DFT results

According to r²SCAN, Tb3Cu4Sn4 (space group Immm) has an atomic volume of 20.6 A^3/atom.